DFT-r2SCAN gives an O atom (bonded to 1 In and 2 Ga; 3.18 Å from the defect) at an O vacancy (charge 0; the missing O was bonded to 2 In and 1 Ga; nearest metals Ga at 1.4 Å, In at 2.1 Å, In at 2.5 Å, Ga at 2.9 Å and Ga at 3.3 Å) in amorphous In-Ga-O with In:Ga = 1:2 (remark: not checked against measurements; a learned potential made the glass; with the core hole its sign may differ) an initial-state O 1s core-level binding energy shift relative to the O average in the defect-free film of -0.41 eV and an initial-state O 1s core-level binding energy shift relative to the same atom in the defect-free structure of -0.24 eV.
DFT-r2SCAN predicts that an O atom (neighbours Ga at 2.01 Å (which has 5 O), In at 2.14 Å (5 O), In at 2.15 Å (6 O), In at 2.37 Å (6 O)) in amorphous In-Ga-O with In:Ga = 2:1 (undefected host, quenched structure no. 4) (remark: not checked against measurements; a learned potential made the glass) has an initial-state O 1s core-level binding energy shift relative to the O average in the defect-free film of -0.04 eV.
DFT-r2SCAN predicts that an O atom (bonded to 2 In and 1 Ga; 2.44 Å from the defect) at an O vacancy (charge +2; the missing O was bonded to 1 In and 2 Ga; nearest metals In at 1.9 Å, Ga at 2.0 Å, Ga at 2.6 Å, Ga at 2.7 Å and In at 3.3 Å) in amorphous In-Ga oxide (In:Ga = 1:5) (remark: not checked against measurements; a learned potential made the glass; includes a lasting rearrangement of the glass; without the cell's charged background, about 0.2 eV higher per unit of positive charge; with the core hole its sign may differ) has an initial-state O 1s core-level binding energy shift relative to the O average in the defect-free film of -0.33 eV and an initial-state O 1s core-level binding energy shift relative to the same atom in the defect-free structure of 0.06 eV.
DFT-r2SCAN gives an O atom (bonded to 1 In, 1 Ga and 1 Zn; 1.65 Å from the defect) at two interstitial H from a split H2 (charge 0; as one H on metal and a hydroxyl; the metals nearest to either H are Zn at 1.7 Å, Zn at 1.7 Å, Zn at 2.3 Å, Ga at 2.4 Å and Ga at 2.6 Å) in amorphous InGaZnO4 of low density (5.53 g/cm³) (remark: not checked against measurements; a learned potential made the glass; with the core hole its sign may differ) an initial-state O 1s core-level binding energy shift relative to the O average in the defect-free film of 0.28 eV and an initial-state O 1s core-level binding energy shift relative to the same atom in the defect-free structure of 0.41 eV.
DFT-r2SCAN gives an O atom (bonded to 3 In and 1 Zn; 2.61 Å from the defect) at an O vacancy holding one H (charge +1; as H on metal; the missing O was bonded to 3 In and 1 Zn; nearest metals In at 2.0 Å, In at 2.1 Å, Zn at 2.5 Å, In at 2.6 Å and Zn at 3.2 Å) in amorphous oxide with a metal composition of In:Ga:Zn = 2:1:3 (remark: not checked against measurements; a learned potential made the glass; without the cell's charged background, about 0.2 eV higher per unit of positive charge; with the core hole its sign may differ) an initial-state O 1s core-level binding energy shift relative to the O average in the defect-free film of 0.42 eV and an initial-state O 1s core-level binding energy shift relative to the same atom in the defect-free structure of 0.41 eV.
DFT-r2SCAN predicts that an O atom (of a hydroxyl; neighbours In at 2.19 Å (which has 6 O), In at 2.23 Å (5 O), In at 2.23 Å (5 O); H at 0.986 Å; 0.99 Å from the defect) at interstitial H (charge +1; as a hydroxyl; nearest metals Zn at 2.3 Å, In at 2.6 Å, In at 2.7 Å, In at 2.7 Å and In at 2.8 Å) in amorphous In-Zn-O with In:Zn = 2:1 (remark: not checked against measurements; a learned potential made the glass; the structure isn't a minimum in HSE06; without the cell's charged background, about 0.2 eV higher per unit of positive charge; with the core hole its sign may differ) has an initial-state O 1s core-level binding energy shift relative to the O average in the defect-free film of 0.58 eV and an initial-state O 1s core-level binding energy shift relative to the same atom in the defect-free structure of 0.97 eV.
DFT-r2SCAN gives an O atom (bonded to 1 In and 3 Zn; 3.36 Å from the defect) at an O vacancy (charge 0; the missing O was bonded to 2 In, 1 Ga and 1 Zn; nearest metals In at 1.7 Å, In at 1.9 Å, Zn at 2.6 Å, Ga at 3.2 Å and Ga at 3.3 Å) in amorphous oxide with a metal composition of In:Ga:Zn = 5:1:3 (remark: not checked against measurements; a learned potential made the glass; with the core hole its sign may differ) an initial-state O 1s core-level binding energy shift relative to the O average in the defect-free film of -0.36 eV and an initial-state O 1s core-level binding energy shift relative to the same atom in the defect-free structure of -0.33 eV.
DFT-r2SCAN predicts that an O atom (bonded to 3 In; 3.53 Å from the defect) at interstitial H (charge -1; as H on metal; nearest metals In at 1.9 Å, In at 2.0 Å, In at 2.8 Å, In at 3.0 Å and In at 3.3 Å) in In2O3 with an amorphous structure (remark: not checked against measurements; a learned potential made the glass; usually not the lowest form at this charge; without the cell's charged background, about 0.2 eV higher per unit of positive charge; with the core hole its sign may differ) has an initial-state O 1s core-level binding energy shift relative to the O average in the defect-free film of -1.09 eV and an initial-state O 1s core-level binding energy shift relative to the same atom in the defect-free structure of -0.14 eV.
DFT-r2SCAN gives an O atom (bonded to 4 Zn; 3.90 Å from the defect) at an O vacancy (charge 0; the missing O was bonded to 1 In and 3 Zn; nearest metals Zn at 1.6 Å, Zn at 2.1 Å, Zn at 2.3 Å, In at 2.6 Å and Zn at 3.3 Å) in amorphous In-Zn oxide (In:Zn = 1:5) (remark: not checked against measurements; a learned potential made the glass; with the core hole its sign may differ) an initial-state O 1s core-level binding energy shift relative to the O average in the defect-free film of 0.46 eV and an initial-state O 1s core-level binding energy shift relative to the same atom in the defect-free structure of 0.10 eV.
DFT-r2SCAN predicts that an O atom (bonded to 3 In and 1 Ga; 3.96 Å from the defect) at an O vacancy with one H 2.1 Å away (charge -1; as H on metal; the missing O was bonded to 3 In; the metals nearest to the vacant site are In at 1.8 Å, In at 2.1 Å, In at 2.5 Å, In at 3.7 Å and In at 3.7 Å) in amorphous oxide with a metal composition of In:Ga:Zn = 3:1:2 (remark: not checked against measurements; a learned potential made the glass; the structure isn't a minimum in HSE06; it may ionize in a larger cell; metals trap two of the electrons, and in HSE06 such forms are almost never as stable as charge +1; without the cell's charged background, about 0.2 eV higher per unit of positive charge; with the core hole its sign may differ) has an initial-state O 1s core-level binding energy shift relative to the O average in the defect-free film of 0.42 eV and an initial-state O 1s core-level binding energy shift relative to the same atom in the defect-free structure of -0.03 eV.
DFT-r2SCAN predicts that an O atom (bonded to 2 In, 1 Ga and 1 Zn; 2.97 Å from the defect) at an O vacancy with one H 3.2 Å away (charge -1; as H on metal; the missing O was bonded to 2 In, 1 Ga and 1 Zn; the metals nearest to the vacant site are Ga at 1.5 Å, In at 1.9 Å, In at 2.1 Å, Ga at 3.7 Å and In at 3.8 Å) in amorphous In-Ga-Zn oxide (In:Ga:Zn = 4:1:1) (remark: not checked against measurements; a learned potential made the glass; it may ionize in a larger cell; metals trap two of the electrons, and in HSE06 such forms are almost never as stable as charge +1; includes a lasting rearrangement of the glass; without the cell's charged background, about 0.2 eV higher per unit of positive charge; with the core hole its sign may differ) has an initial-state O 1s core-level binding energy shift relative to the O average in the defect-free film of -0.07 eV and an initial-state O 1s core-level binding energy shift relative to the same atom in the defect-free structure of -0.05 eV.
DFT-r2SCAN predicts that an O atom (bonded to 3 Ga; 2.97 Å from the defect) at an O vacancy holding two H (charge 0; as two H on metals; the missing O was bonded to 2 Ga and 2 Zn; nearest metals Ga at 2.2 Å, Ga at 2.4 Å, Zn at 2.5 Å, Zn at 2.6 Å and Ga at 3.6 Å) in amorphous Ga-Zn-O with Ga:Zn = 2:1 (remark: not checked against measurements; a learned potential made the glass; with the core hole its sign may differ) has an initial-state O 1s core-level binding energy shift relative to the O average in the defect-free film of -0.57 eV and an initial-state O 1s core-level binding energy shift relative to the same atom in the defect-free structure of -0.05 eV.
DFT-r2SCAN predicts that an O atom (bonded to 4 Zn; 3.08 Å from the defect) at interstitial H (charge -1; as a hydroxyl; nearest metals Zn at 2.3 Å, Zn at 2.5 Å, Zn at 2.7 Å, In at 2.7 Å and In at 2.7 Å) in amorphous In-Zn-O with In:Zn = 1:3 (remark: not checked against measurements; a learned potential made the glass; it may ionize in a larger cell; metals trap two of the electrons, and in HSE06 such forms are almost never as stable as charge +1; without the cell's charged background, about 0.2 eV higher per unit of positive charge; with the core hole its sign may differ) has an initial-state O 1s core-level binding energy shift relative to the O average in the defect-free film of 0.07 eV and an initial-state O 1s core-level binding energy shift relative to the same atom in the defect-free structure of -0.29 eV.
DFT-r2SCAN predicts that an O atom (bonded to 3 Ga; 2.84 Å from the defect) at interstitial H (charge -1; as a hydroxyl; nearest metals Zn at 2.4 Å, Ga at 2.5 Å, Ga at 2.6 Å, Zn at 2.6 Å and Ga at 2.9 Å) in amorphous Ga-Zn-O with Ga:Zn = 1:1 (remark: not checked against measurements; a learned potential made the glass; metals trap two of the electrons; without the cell's charged background, about 0.2 eV higher per unit of positive charge; with the core hole its sign may differ) has an initial-state O 1s core-level binding energy shift relative to the O average in the defect-free film of 0.50 eV and an initial-state O 1s core-level binding energy shift relative to the same atom in the defect-free structure of 0.02 eV.
DFT-r2SCAN predicts that an O atom (bonded to 1 In and 2 Ga; 3.92 Å from the defect) (the lower in shift of 2 such) at interstitial H (charge -1; as a hydroxyl; nearest metals Zn at 2.3 Å, Ga at 2.5 Å, In at 2.7 Å, In at 3.0 Å and Ga at 3.1 Å) in amorphous oxide with a metal composition of In:Ga:Zn = 2:3:1 (remark: not checked against measurements; a learned potential made the glass; it may ionize in a larger cell; metals trap two of the electrons, and in HSE06 such forms are almost never as stable as charge +1; includes a lasting rearrangement of the glass; without the cell's charged background, about 0.2 eV higher per unit of positive charge; with the core hole its sign may differ) has an initial-state O 1s core-level binding energy shift relative to the O average in the defect-free film of -0.59 eV and an initial-state O 1s core-level binding energy shift relative to the same atom in the defect-free structure of -0.06 eV.
DFT-r2SCAN gives an O atom (bonded to 4 In; 3.85 Å from the defect) at interstitial H (charge +1; as a hydroxyl; nearest metals Ga at 2.4 Å, In at 2.6 Å, Ga at 2.7 Å, Ga at 3.1 Å and Ga at 3.2 Å) in amorphous oxide with a metal composition of In:Ga:Zn = 3:2:1 (remark: not checked against measurements; a learned potential made the glass; includes a lasting rearrangement of the glass; without the cell's charged background, about 0.2 eV higher per unit of positive charge; with the core hole its sign may differ) an initial-state O 1s core-level binding energy shift relative to the O average in the defect-free film of 0.17 eV and an initial-state O 1s core-level binding energy shift relative to the same atom in the defect-free structure of 0.09 eV.
DFT-r2SCAN predicts that an O atom (bonded to 1 In, 1 Ga and 1 Zn; 3.30 Å from the defect) at interstitial H (charge -1; as H on metal; nearest metals Ga at 1.6 Å, Zn at 2.1 Å, In at 2.8 Å, Zn at 3.0 Å and Zn at 3.2 Å) in amorphous oxide with a metal composition of In:Ga:Zn = 1:2:1 (remark: not checked against measurements; a learned potential made the glass; usually not the lowest form at this charge; without the cell's charged background, about 0.2 eV higher per unit of positive charge; with the core hole its sign may differ) has an initial-state O 1s core-level binding energy shift relative to the O average in the defect-free film of -0.12 eV and an initial-state O 1s core-level binding energy shift relative to the same atom in the defect-free structure of -0.10 eV.
DFT-r2SCAN predicts that an O atom (bonded to 3 In and 1 Ga; 3.66 Å from the defect) (the higher in shift of 2 such) at an O vacancy (charge +2; the missing O was bonded to 4 In; nearest metals In at 2.2 Å, In at 2.6 Å, In at 2.7 Å, In at 3.1 Å and In at 3.6 Å) in amorphous oxide with a metal composition of In:Ga:Zn = 3:1:1 (remark: not checked against measurements; a learned potential made the glass; without the cell's charged background, about 0.2 eV higher per unit of positive charge; with the core hole its sign may differ) has an initial-state O 1s core-level binding energy shift relative to the O average in the defect-free film of 0.26 eV and an initial-state O 1s core-level binding energy shift relative to the same atom in the defect-free structure of -0.29 eV.
DFT-r2SCAN gives an O atom (bonded to 3 Ga; 2.19 Å from the defect) at an O vacancy with one H 2.5 Å away (charge -1; as H on metal; the missing O was bonded to 3 Ga; the metals nearest to the vacant site are Ga at 1.1 Å, Ga at 1.6 Å, Ga at 2.5 Å, Ga at 3.1 Å and Ga at 3.4 Å) in Ga2O3 with an amorphous structure (remark: not checked against measurements; a learned potential made the glass; metals trap two of the electrons; without the cell's charged background, about 0.2 eV higher per unit of positive charge; with the core hole its sign may differ) an initial-state O 1s core-level binding energy shift relative to the O average in the defect-free film of -0.02 eV and an initial-state O 1s core-level binding energy shift relative to the same atom in the defect-free structure of 0.00 eV.
DFT-r2SCAN predicts that an O atom (bonded to 1 Ga and 3 Zn; 2.86 Å from the defect) at an O vacancy holding two H (charge +2; as one H on metal and a hydroxyl; the missing O was bonded to 1 Ga and 3 Zn; nearest metals Ga at 1.7 Å, Zn at 2.1 Å, Zn at 2.3 Å, Zn at 2.9 Å and Ga at 3.4 Å) in amorphous Ga-Zn oxide (Ga:Zn = 1:2) (remark: not checked against measurements; a learned potential made the glass; without the cell's charged background, about 0.2 eV higher per unit of positive charge; with the core hole its sign may differ) has an initial-state O 1s core-level binding energy shift relative to the O average in the defect-free film of 0.46 eV and an initial-state O 1s core-level binding energy shift relative to the same atom in the defect-free structure of 0.03 eV.
DFT-r2SCAN predicts that an O atom (bonded to 3 In and 1 Zn; 3.86 Å from the defect) at interstitial H (charge -1; as H on metal; nearest metals Zn at 1.6 Å, Ga at 2.9 Å, In at 3.0 Å, Zn at 3.0 Å and In at 3.5 Å) in amorphous oxide with a metal composition of In:Ga:Zn = 2:1:2 (remark: not checked against measurements; a learned potential made the glass; usually not the lowest form at this charge; without the cell's charged background, about 0.2 eV higher per unit of positive charge; with the core hole its sign may differ) has an initial-state O 1s core-level binding energy shift relative to the O average in the defect-free film of 0.17 eV and an initial-state O 1s core-level binding energy shift relative to the same atom in the defect-free structure of -0.26 eV.
DFT-r2SCAN gives an O atom (bonded to 1 In, 2 Ga and 1 Zn; 2.83 Å from the defect) at an O vacancy holding one H (charge -1; as H on metal; the missing O was bonded to 1 In and 2 Zn; nearest metals Zn at 1.6 Å, Zn at 1.8 Å, In at 1.8 Å, Zn at 2.8 Å and In at 2.9 Å) in amorphous oxide with a metal composition of In:Ga:Zn = 1:1:4 (remark: not checked against measurements; a learned potential made the glass; metals trap two of the electrons, and in HSE06 such forms are almost never as stable as charge +1; without the cell's charged background, about 0.2 eV higher per unit of positive charge; with the core hole its sign may differ) an initial-state O 1s core-level binding energy shift relative to the O average in the defect-free film of 0.29 eV and an initial-state O 1s core-level binding energy shift relative to the same atom in the defect-free structure of 0.04 eV.
DFT-r2SCAN gives an O atom (bonded to 1 In and 2 Ga; 3.65 Å from the defect) at interstitial H (charge +1; as a hydroxyl; nearest metals In at 2.5 Å, Ga at 2.5 Å, Ga at 2.7 Å, Ga at 3.1 Å and Ga at 3.1 Å) in amorphous In-Ga-O with In:Ga = 1:1 (remark: not checked against measurements; a learned potential made the glass; includes a lasting rearrangement of the glass; without the cell's charged background, about 0.2 eV higher per unit of positive charge; with the core hole its sign may differ) an initial-state O 1s core-level binding energy shift relative to the O average in the defect-free film of 0.13 eV and an initial-state O 1s core-level binding energy shift relative to the same atom in the defect-free structure of 0.08 eV.
DFT-r2SCAN gives an O atom (bonded to 1 In and 2 Zn; 2.85 Å from the defect) at an O vacancy holding one H (charge +1; as H on metal; the missing O was bonded to 3 In and 1 Ga; nearest metals Ga at 1.7 Å, In at 2.4 Å, In at 2.4 Å, In at 2.8 Å and Zn at 3.5 Å) in amorphous oxide with a metal composition of In:Ga:Zn = 5:1:6 (remark: not checked against measurements; a learned potential made the glass; without the cell's charged background, about 0.2 eV higher per unit of positive charge; with the core hole its sign may differ) an initial-state O 1s core-level binding energy shift relative to the O average in the defect-free film of -0.46 eV and an initial-state O 1s core-level binding energy shift relative to the same atom in the defect-free structure of 0.07 eV.
DFT-r2SCAN gives an O atom (of a hydroxyl; neighbours In at 2.30 Å (which has 6 O), In at 2.31 Å (6 O); H at 0.975 Å; 0.98 Å from the defect) at interstitial H (charge -1; as a hydroxyl; nearest metals In at 2.7 Å, In at 2.8 Å, Zn at 2.9 Å, In at 3.2 Å and In at 3.3 Å) in amorphous oxide with a metal composition of In:Ga:Zn = 10:1:1 (remark: not checked against measurements; a learned potential made the glass; it may ionize in a larger cell; metals trap two of the electrons, and in HSE06 such forms are almost never as stable as charge +1; without the cell's charged background, about 0.2 eV higher per unit of positive charge; with the core hole its sign may differ) an initial-state O 1s core-level binding energy shift relative to the O average in the defect-free film of 0.36 eV and an initial-state O 1s core-level binding energy shift relative to the same atom in the defect-free structure of 0.33 eV.
DFT-r2SCAN gives an O atom (bonded to 2 In, 1 Ga and 1 Zn; 3.43 Å from the defect) at an O vacancy (charge 0; the missing O was bonded to 2 In and 1 Ga; nearest metals In at 1.3 Å, In at 1.8 Å, Ga at 2.9 Å, Zn at 3.3 Å and Zn at 3.5 Å) in amorphous oxide with a metal composition of In:Ga:Zn = 1:3:2 (remark: not checked against measurements; a learned potential made the glass; with the core hole its sign may differ) an initial-state O 1s core-level binding energy shift relative to the O average in the defect-free film of 0.09 eV and an initial-state O 1s core-level binding energy shift relative to the same atom in the defect-free structure of -0.01 eV.
DFT-r2SCAN predicts that an O atom (bonded to 2 In and 2 Ga; 3.99 Å from the defect) at interstitial H (charge -1; as a hydroxyl; nearest metals In at 2.4 Å, Ga at 2.6 Å, In at 2.6 Å, In at 2.7 Å and In at 2.8 Å) in amorphous In-Ga-O with In:Ga = 3:1 (remark: not checked against measurements; a learned potential made the glass; it may ionize in a larger cell; metals trap two of the electrons, and in HSE06 such forms are almost never as stable as charge +1; without the cell's charged background, about 0.2 eV higher per unit of positive charge; with the core hole its sign may differ) has an initial-state O 1s core-level binding energy shift relative to the O average in the defect-free film of -0.20 eV and an initial-state O 1s core-level binding energy shift relative to the same atom in the defect-free structure of -0.03 eV.
DFT-r2SCAN predicts that an O atom (bonded to 4 In; 3.29 Å from the defect) at an O vacancy (charge +2; the missing O was bonded to 3 In and 1 Zn; nearest metals Zn at 1.3 Å, In at 2.3 Å, In at 2.4 Å, In at 2.9 Å and Zn at 3.2 Å) in amorphous In-Zn oxide (In:Zn = 5:1) (remark: not checked against measurements; a learned potential made the glass; includes a lasting rearrangement of the glass; without the cell's charged background, about 0.2 eV higher per unit of positive charge; with the core hole its sign may differ) has an initial-state O 1s core-level binding energy shift relative to the O average in the defect-free film of 0.39 eV and an initial-state O 1s core-level binding energy shift relative to the same atom in the defect-free structure of -0.02 eV.
DFT-r2SCAN predicts that an O atom (bonded to 1 In and 3 Zn; 3.63 Å from the defect) at an O vacancy (charge 0; the missing O was bonded to 1 In, 1 Ga and 2 Zn; nearest metals Zn at 1.8 Å, In at 1.9 Å, Zn at 1.9 Å, Ga at 2.5 Å and Zn at 3.4 Å) in amorphous oxide with a metal composition of In:Ga:Zn = 1:1:2 (remark: not checked against measurements; a learned potential made the glass; with the core hole its sign may differ) has an initial-state O 1s core-level binding energy shift relative to the O average in the defect-free film of -0.31 eV and an initial-state O 1s core-level binding energy shift relative to the same atom in the defect-free structure of -0.03 eV.
DFT-r2SCAN gives an O atom (bonded to 1 In and 2 Zn; to 2 In and 2 Zn without the defect; 2.56 Å from the defect) at an O vacancy with two H 4.1 and 4.2 Å away (charge 0; as two H on metals; the missing O was bonded to 4 In; the metals nearest to the vacant site are In at 2.3 Å, In at 2.6 Å, In at 2.6 Å, In at 2.8 Å and Zn at 3.0 Å) in amorphous In-Zn oxide (In:Zn = 1:2) (remark: not checked against measurements; a learned potential made the glass; with the core hole its sign may differ) an initial-state O 1s core-level binding energy shift relative to the O average in the defect-free film of -0.40 eV and an initial-state O 1s core-level binding energy shift relative to the same atom in the defect-free structure of -0.43 eV.